| Crystal | Space group | System | Functional | Remark | Result |
|---|---|---|---|---|---|
| wurtzite GaN with Be on 12.5% of the cation sites and Hf on 12.5% of the cation sites | - | stress-free, one quasi-random Ga36Be6Hf6N48 cell, single domain | PBEsol | not checked against measurements | elastic stiffness C$_{11}$ 305 GPa; elastic stiffness C$_{12}$ 130 GPa; elastic stiffness C$_{13}$ 116 GPa; elastic stiffness C$_{33}$ 274 GPa; elastic stiffness C$_{44}$ 83 GPa |
| Si$_{27}$C$_{18}$O$_{45}$H$_{54}$ model of porous organosilicate glass (SiCOH) with two methyls for every three silicon atoms | - | reaction Si-O + H2O → Si-OH + H-O of one molecule with one Si-O bond, one site chosen for a low-lying TS, d(Si–O) = 1.61 Å, ∠Si–O–Si = 133°, 4 O on the attacked Si, 2 Si on the leaving O | transition-state theory on r²SCAN+rVV10 | not checked against measurements; the glass is a bond-switching model; no tunnelling or back reaction | log10 of the pre-exponential factor in s⁻¹ at 900 °C, including the zero-point contribution 10.9 |
| BHCl$_2$* dissociation to BHCl* + Cl* at the (111) surface of molybdenum | - | - | rev-vdW-DF2 | a reactant or product has no intact minimum; further bonds break past the saddle | chlorine-boron distance in the activated complex (bond being broken) 2.42 Å; absolute value of the transition-state imaginary frequency, frozen slab 187 1/cm; Bader charge on the adsorbate in the transition state (net) -1.01 e; ΔZPE‡ (forward) -0.02 eV |
| the aqueous reaction HF + In(OH)2(OInF2(H2O))(H2O) → InF3(H2O) + In(OH)3(H2O) | - | undissociated molecules at 1 mol/L in pure water, no explicit solvent | r²SCAN-D4/SMD//B3LYP-D4 | checked against only a few measurements; the continuum hydrates HF too weakly | change in Gibbs energy on reaction at 25 °C 9.7 kJ/mol |
| orthorhombic Hf$_{0.5}$Zr$_{0.5}$O$_2$(100)/amorphous Al$_2$O$_3$ stack | - | interstitial H (charge -1; 2.3 Å into the amorphous Al2O3 from the interface; nearest its centre are H at 0.0 Å, Al at 1.7 Å and Al at 1.7 Å) in a stack | PBEsol on HSE06 geometries | atoms' shifts narrowly missed their lab check; one small model of the interface; the alloy is an ordered stand-in; includes a wider rearrangement of the stack; atoms move off their sites | defect-induced Al 2p BE shift in the initial-state approximation (one atom, 3.1 Å from the defect center) -0.17 eV; defect-induced Al 2p XPS binding energy shift in the initial-state approximation for the one atom of the lower-valued of 2 types located 3.3 Å from the center of the defect -0.43 eV; change in Al 2p binding energy on introducing the defect (initial-state model, single atom, higher in value of 2 kinds of site 3.3 Å from the defect centre) -0.11 eV; defect-induced O 1s BE shift in the initial-state approximation (one atom, 3.4 Å from the defect center) -0.15 eV |
| Cu | Fm-3m | substitutional yttrium | PBEsol + defect scattering theory | - | specific residual resistivity (dilute limit) 8.53 μΩ cm per at.% |
| h-BN | P6$_3$/mmc | aluminum incorporated on the boron sublattice | DD-RSH-CAM | a further charge may be stable | highest thermodynamically stable charge state 1 e; minimum stable charge q$_{min}$ -2 e |
| amorphous multicomponent oxide with In, Ga and Zn cations in a mole ratio of 2:1:3 | - | Ga atom (bonded to 4 O; to 5 O without the defect; 2.57 Å from the defect) at an O vacancy (charge +2; the missing O was bonded to 1 In, 1 Ga and 2 Zn; nearest metals Zn at 2.1 Å, Zn at 2.1 Å, In at 2.4 Å, Ga at 2.6 Å and In at 3.0 Å) | HSE06 on r²SCAN geometries | such values missed their lab check; a learned potential made the glass | NQCC C_Q for Ga-71 25.6 MHz |